We ran r2SCAN+rVV10 on the reaction acetone → C3H6O* (in which its C bonds to the surface's N) on TiN (100), bare (simulation cell cross-section 1.16 nm²) and found that its Bader charge of the reacting Ti atom at the transition state is 1.96 e, its Bader charge of the reacting N atom at the transition state is -1.64 e, its Bader charge of the reacting C atom at the transition state is 0.91 e and its Bader charge of the reacting O atom at the transition state is -1.25 e.
When the reaction C6H11O* + H2 → C6H12O + H* at a full inhibitor layer of 3-hexyne (bound by hexyne + H* → C6H11*; 2.7 per nm²) on amorphous TiO2 film surface with an areal OH density of 4.1/nm² (simulation cell cross-section 1.46 nm²) is calculated with r2SCAN+rVV10 (remark: one patch of a glass that a learned potential made), the Bader charge of the reacting Ti atom at the transition state is 2.25 e and the Bader charge of the reacting O atom at the transition state is -1.21 e.
When the reaction SiMe3(NMe2) → SiMe3* + NMe2* (with further changes of bonds; SiMe3(NMe2) = (dimethylamino)trimethylsilane) on bare TiSi2(001) in the C54 phase (simulation cell cross-section 1.57 nm²) is calculated with r2SCAN+rVV10 (remark: the slab has a lower form), the Bader charge of the reacting Ti atom at the transition state is 1.41 e, the Bader charge of the reacting Si atom at the transition state is 2.44 e and the Bader charge of the reacting N atom at the transition state is -1.39 e.
We ran r2SCAN+rVV10 on the reaction O-H* + TiBr4 → O-TiBr3* + HBr on amorphous SiO2 film surface with an areal OH density of 4.1/nm² (simulation cell cross-section 1.45 nm²) (remark: one patch of a glass that a learned potential made; the slab has a lower form) and found that its Bader charge of the reacting Ti atom at the transition state is 1.99 e and its Bader charge of the reacting Br atom at the transition state is -0.64 e.
We ran r2SCAN+rVV10 on the reaction Ti(NMe2)4 → Ti(NMe2)3* + NMe2* (dissociative adsorption) on unpassivated Cu(111) surface (periodic surface cell, 0.88 nm²) (remark: crowded by its periodic images) and found that its Bader charge of the reacting Ti atom at the transition state is 1.91 e and its Bader charge of the reacting N atom at the transition state is -1.11 e.